Computed values

Task: estimate the DFT (PBEsol) result for CuFePb (P4/nmm).
Answer: theoretical density 11.17 g/cm³, mean NN distance 2.598 Å, lattice parameter a 3.817 Å, unit-cell parameter c 6.664 Å and ⟨dNN⟩ (Pb site, 9-fold coordination) 2.824 Å

Q: What does DFT (PBEsol) give for AlCu4GaMnZn (P4/mmm)?
A: The theoretical density is 7.819 g/cm³, the mean NN distance is 2.563 Å, the lattice parameter a is 3.805 Å, the unit-cell parameter c is 6.911 Å and the ⟨dNN⟩ (Al site, 12-fold coordination) is 2.601 Å.

Q: What does DFT (r2SCAN) give for Be2Mg2Te5Zn (R3m)?
A: The theoretical density is 5.563 g/cm³, the mean NN distance is 2.792 Å, the lattice parameter a is 3.991 Å, the unit-cell parameter c is 49.98 Å and the ⟨dNN⟩ (Be site, 6-fold coordination) is 2.745 Å.

Q: What does DFT (r2SCAN) give for WCo3CuAl3 (P4mm)?
A: The theoretical density is 8.220 g/cm³, the mean NN distance is 2.499 Å, the lattice parameter a is 2.962 Å, the unit-cell parameter c is 11.63 Å and the ⟨dNN⟩ (W site, 14-fold coordination) is 2.875 Å.

Task: estimate the DFT (r2SCAN) result for Co7Hf2 (C2/m).
Answer: theoretical density 11.07 g/cm³ and lattice parameter β (conventional cell) 106.2 °

Task: estimate the HSE06+D3 result for C8H8Cl4 (P21/c).
Answer: theoretical density 1.623 g/cm³, mean NN distance 1.264 Å, lattice parameter a 6.547 Å, b 12.04 Å, unit-cell parameter c 8.227 Å and lattice parameter β (conventional cell) 129.1 °

Q: What does DFT (r2SCAN) give for As3GaIn3N (R3m)?
A: The theoretical density is 5.612 g/cm³, the mean NN distance is 2.432 Å, the lattice parameter a is 4.078 Å, the unit-cell parameter c is 40.25 Å and the ⟨dNN⟩ (Ga site, 4-fold coordination) is 2.408 Å.

Task: estimate the hybrid DFT (HSE06) result for CdHgMg4Te6 (P1).
Answer: theoretical density 4.756 g/cm³, mean NN distance 2.802 Å, lattice parameter a 7.949 Å, b 7.949 Å, unit-cell parameter c 7.961 Å and ⟨dNN⟩ (Te site, 4-fold coordination) 2.812 Å